Calculated properties

Crystal & Space group & Case & Theory & Remark & Result \\
\hline
In2Mg2O5 & P-3m1 & - & r2SCAN+rVV10 & - & direction-averaged hole mass m$_h$ (harmonic mean) 1.224 m₀ \\
LiNO3 & R-3c & +1% uniaxial strain along [1-100] & SCAN & doubtful & direction-averaged hole mass m$_h$ (harmonic mean) 3.623 m₀ \\
HP1-SiS$_2$ & - & strained +1.2% in shear between [010] and [100] & r2SCAN+rVV10 & - & direction-averaged hole mass m$_h$ (harmonic mean) 1.627 m₀ \\
calcite-type InBO$_3$ & - & under uniaxial strain of +1% in the [1$\bar{1}$00] direction & GLLB-SC & doubtful & direction-averaged hole mass m$_h$ (harmonic mean) 1.801 m₀ \\
Sn2SSe3 & Pmn21 & - & SCAN+rVV10 & doubtful & direction-averaged hole mass m$_h$ (harmonic mean) 0.479 m₀ \\
Al3 Ga2 P8 Sc3 & Cmm2, No. 35 & +1.6% (001) biaxial strain & TPSS & - & direction-averaged hole mass m$_h$ (harmonic mean) 1.602 m₀ \\
Hf1 K2 Li2 S4 & C2/m, No. 12 & at the lattice parameters of K$_2$Li$_2$HfSe$_4$ & hybrid DFT (HSE06) & doubtful & direction-averaged hole mass m$_h$ (harmonic mean) 0.788 m₀ \\
C$_{14}$H$_8$Se$_2$ & P2$_1$/c, No. 14 & -1% (100) biaxial strain & r2SCAN+D3(BJ) & - & direction-averaged hole mass m$_h$ (harmonic mean) 3.612 m₀ \\
C16H30Si2 & P-1 & - & rVV10 & - & direction-averaged hole mass m$_h$ (harmonic mean) 2.876 m₀ \\
Cd2 Hg1 S4 Sn1 & I$\bar{4}$2m, No. 121 & - & rMS-RPBEl & - & direction-averaged hole mass m$_h$ (harmonic mean) 1.121 m₀; median optical transition energy 4.595 eV \\
O3 W1 & P$\bar{4}$2$_1$m, No. 113 & under uniaxial strain of -1.6% in the [001] direction & SOGGA11 & doubtful & direction-averaged hole mass m$_h$ (harmonic mean) 1.799 m₀ \\
Ag2HgSiSeTe3 & P1 & - & MGGAC & doubtful & direction-averaged hole mass m$_h$ (harmonic mean) 0.522 m₀ \\
cubic Hf3N4 & I-43d & +2.4% uniaxial strain along [111] & GLLB-SC & - & direction-averaged hole mass m$_h$ (harmonic mean) 0.623 m₀ \\
C$_8$H$_{22}$N$_2$O$_{20}$ & P$\bar{1}$, No. 2 & at a pressure of 3 GPa & r2SCAN+D3(BJ) & doubtful & direction-averaged hole mass m$_h$ (harmonic mean) 2.528 m₀ \\
Zn3CdGa2N2O4 & P1 & - & DFT (r2SCAN) & - & direction-averaged hole mass m$_h$ (harmonic mean) 0.521 m₀ \\
C2H7N3O2 & P-1 & at 2 GPa & r2SCAN+D4 & doubtful & direction-averaged hole mass m$_h$ (harmonic mean) 2.975 m₀ \\
C$_{20}$H$_{10}$N$_2$ & P$\bar{1}$, No. 2 & - & r2SCAN+D3(BJ) & - & direction-averaged hole mass m$_h$ (harmonic mean) 3.003 m₀ \\
O8 Sb2 Sn1 Sr1 & C2/m, No. 12 & - & hybrid DFT (HSE06) & doubtful & direction-averaged hole mass m$_h$ (harmonic mean) 2.468 m₀ \\
C5 Fe1 O5 & C2/c, No. 15 & at a pressure of 2 GPa & mTASK & doubtful & direction-averaged hole mass m$_h$ (harmonic mean) 7.822 m₀ \\
C$_6$HI$_2$N$_3$O$_6$ & C2, No. 5 & - & HSE06+D3 & doubtful & direction-averaged hole mass m$_h$ (harmonic mean) 4.803 m₀ \\
C4H4I2CdN2 & C2/c & - & r2SCAN+D3(BJ) & - & direction-averaged hole mass m$_h$ (harmonic mean) 0.674 m₀; G$_{VRH}$ 7.58 GPa; VRH-averaged elastic modulus E 19.53 GPa; ν (Hill average) 0.288 \\
Ca1 La2 O6 Zr1 & R$\bar{3}$, No. 148 & - & DFT-PBEsol & - & direction-averaged hole mass m$_h$ (harmonic mean) 1.948 m₀; median optical transition energy 7.984 eV \\
KPH & P1 & +3% uniaxial strain along [100], other dimensions held & vdW-DF2 & doubtful & direction-averaged hole mass m$_h$ (harmonic mean) 2.194 m₀ \\
K1 Li1 O4 Zn3 & Cm, No. 8 & +1.5% (001) biaxial strain, out-of-plane dimension fixed & DFT (r2SCAN) & - & direction-averaged hole mass m$_h$ (harmonic mean) 1.034 m₀; energy difference ΔE with respect to the unstrained lattice 3.183 meV per atom; average in-plane stress (tensile positive) 3.030 GPa \\
MgMnCl4 & P2/m & - & r2SCAN+rVV10 & doubtful & direction-averaged hole mass m$_h$ (harmonic mean) 1.741 m₀ \\
C6H9AlF3NO & P21/c & - & vdW-DF-C09 & doubtful & direction-averaged hole mass m$_h$ (harmonic mean) 2.664 m₀ \\
C$_4$H$_6$N$_4$O$_3$Se$_2$ & P$\bar{1}$, No. 2 & -0.8% (100) biaxial strain & r2SCAN+D3(BJ)-ATM & doubtful & direction-averaged hole mass m$_h$ (harmonic mean) 6.079 m₀ \\
As2 Cd1 La1 Li1 & P3m1, No. 156 & - & WC & - & direction-averaged hole mass m$_h$ (harmonic mean) 0.228 m₀ \\
C$_4$H$_4$O$_2$ & P2$_1$, No. 4 & at a pressure of 0.5 GPa & PBEsol+D3(BJ) & doubtful & direction-averaged hole mass m$_h$ (harmonic mean) 2.889 m₀ \\
N2 Sn1 Zn1 & Pna2$_1$, No. 33 & at the lattice parameters of ZnGeN$_2$ & WC & - & direction-averaged hole mass m$_h$ (harmonic mean) 0.277 m₀ \\
C4H6 & C2/m & -2.25% biaxial strain in the (001) plane, other dimensions held & HSE06+D3(BJ) & doubtful & direction-averaged hole mass m$_h$ (harmonic mean) 1.166 m₀ \\
C16H11N3 & P-1 & - & r2SCAN+D3(BJ) & doubtful & direction-averaged hole mass m$_h$ (harmonic mean) 2.824 m₀ \\